HSE06 hybrid DFT predicts that As substituting for Si (next to 4 Si) in SiSn [I-4] (1 in 15) (remark: doubtful: it includes the strain energy of another functional's geometry) has a substitution energy of 0.89 eV. r2SCAN meta-GGA predicts that the (101) VMo₄Ge₃ surface [I4/mcm, no. 140] (film 8.7 angstroms in thickness) has an E_surf of 1.91 J/m^2. When undoped ZnMoO4 (wolframite, P2/c) is measured, the band gap is 3.22 eV. DFT (PBEsol) predicts that P substituting for O (3-fold site) in ZnMoO4 [P2/c] (1 in 32) has a computed maximum bandgap in the neighbourhood of the Fermi energy of 0.952 eV and a computed energy of the lowest unoccupied state relative to the highest occupied state of 0.000 eV. r2SCAN meta-GGA predicts that Co substituting for Ni in NiZrGeAs [P4/nmm] (1 in 8) has a lattice parameter along the a axis of 3.725 Å, a cell parameter along the c axis of 9.282 Å, a ⟨dNN⟩ (dopant site, 8-fold coordination) of 2.507 Å and a change in cell volume per atom of 0.008 %. r2SCAN meta-GGA predicts that the (110) AuAg₅ surface [P4/mmm, no. 123] (film 4.1 angstroms in thickness) has a DOS within ~0.2 eV of EF of 0.259 states/eV per atom. HSE06 hybrid DFT gives the (010) LaTaN₂O surface [P2₁/m, no. 11] (film 3.9 angstroms in thickness) an E_surf of 0.86 J/m^2. HSE06 hybrid DFT predicts that Ti₄Ni₇AgAl₄ [P4̄3m, no. 215] has a computed energy band gap of 0.00 eV. LAK predicts that the (100) surface of AlBN2 [P-4m2] (12.6 Å film) has an EA of 2.97 eV. DFT (PBEsol) gives TaNbFe₆ [P4/mmm, no. 123] a ΔE_mix vs. Pm3̄m NbFe₃ and Pm3̄m TaFe₃ of 0.321 meV atom⁻¹. SevenNet-0 (machine-learned potential) predicts that a neutral As vacancy (V_As) (next to 6 Ca and 3 Cu) in CaCuAs [P31m, no. 157] (27-atom cell, chemical potentials of the pure elements) has an energy of formation of 2.04 eV. AM05 predicts that a neutral native Li interstitial (Liᵢ) in NaLiY₂F₈ [Cmcm, no. 63] (24-site supercell) has a computed maximum bandgap in the neighbourhood of the Fermi energy of 5.914 eV and a computed energy of the lowest unoccupied state relative to the highest occupied state of 0.737 eV. DFT (PBEsol) predicts that a neutral Cu vacancy (V_Cu) (site 2 of 3) in Sr₂Cu₄AsSb₃ [P4̄m2, no. 115] (30-atom cell, chemical potentials of the pure elements) has an energy of formation of 0.30 eV. DFT (PBEsol) predicts that In4Al4PNAs6 [I-42m] has a ΔE_mix vs. P4̄m2 In₂Al₂PAs₃ and P4̄m2 In₂Al₂NAs₃ of -7.019 meV atom⁻¹. DFT (PBEsol) predicts that Fe substituting for Co (Fe_Co) (site 1 of 2) in Ti₂IrRhCo₂Al₂ [P4̄m2, no. 115] (1 out of 8) has a substitution energy of 0.02 eV. MS0 predicts that the (100) La₂Pt₂In surface [P4/mbm, no. 127] (film 7.8 angstroms in thickness) has an E_vac − EF of 2.59 eV. PET-OMAD-S (machine-learned potential) gives In substituting for Si in BeAg2SiS4 [I-4] (1 in 5) a substitution energy of 0.97 eV. DFT (PBEsol) predicts that Fe substituting for Cu (Fe_Cu) in Mg₂Cu₃Ge [P6₃/mmc, no. 194] (1 out of 18) has a DOS within ~0.4 eV of EF of 0.285 states/eV per atom, a spin polarization near EF of -19.79 %, a total spin magnetic moment of the cell of 2.075 μ_B and a largest atomic spin magnetic moment of 1.912 μ_B. r2SCAN meta-GGA gives La₈Pt₂Se₂TeS₃ [C2/m, no. 12] a mean atomic volume of 28.2 Å³/atom. HISS+SOC gives the (100) SrCo₂N₂ surface [I4/mcm, no. 140] (film 12.0 angstroms in thickness) an ionization energy of 3.46 eV. r2SCAN meta-GGA predicts that the (001) Zr₂VMnGe₂ surface [P4̄m2, no. 115] (film 14.1 angstroms in thickness) (remark: doubtful) has an E_vac − EF of 3.21 eV. r2SCAN meta-GGA predicts that RbKMg2BiSb [Imm2] has a mean atomic volume of 34.0 Å³/atom. DFT-LDA predicts that Te substituting for S (Te_S) in Cu₂ZnSnS₄ (copper zinc tin sulphide) [I4̄, no. 82] (1 out of 16) (remark: doubtful: it includes the strain energy of another functional's geometry) has a substitution energy of 1.19 eV. r2SCAN meta-GGA gives the (100) surface of zircon-type LuVO4 [I41/amd] (7.0 Å film) an E_surf of 0.67 J/m^2. HSE06 hybrid DFT predicts that Hf substituting for Zr in ZrNbRu2 [P4/mmm] (1 in 8) has a DOS within ~0.4 eV of EF of 0.611 states/eV per atom. HSE06 hybrid DFT gives the (110) Sc₅Co₄Pd surface [P4/mmm, no. 123] (film 4.3 angstroms in thickness) (remark: doubtful: it includes the strain energy of another functional's geometry) an E_surf of 1.76 J/m^2. DFT (PBEsol) gives Si substituting for C (Si_C) in ZrTiCSe [P6₃mc, no. 186] (1 out of 8) a substitution energy of 1.78 eV. DFT (PBEsol) predicts that a 2D sheet of VCl₃ (vanadium trichloride) [P3̄1m, no. 162] (1 ML) has a net magnetization of 0.50 μB/atom. AM05 gives Hg substituting for Ga (site 2 of 2) in VGa3 [I4/mmm] (1 in 27) a DOS within ~0.4 eV of EF of 0.358 states/eV per atom. r2SCAN meta-GGA predicts that Ta6Co7 [R-3m] has a DOS within ~0.4 eV of EF of 1.095 states/eV per atom. rVV10 predicts that ZnTeMoO₆ [P2₁2₁2, no. 18] has a computed minimum vertical band gap of 2.938 eV. r2SCAN meta-GGA predicts that the (010) PtNi₄CuAl₄ surface [Amm2, no. 38] (film 5.7 angstroms in thickness) has an E_surf of 1.98 J/m^2. DFT-LDA gives I substituting for S (I_S) in BeCu₂SiS₄ [I4̄2m, no. 121] (1 out of 20) (remark: doubtful) a computed maximum bandgap in the neighbourhood of the Fermi energy of 0.826 eV.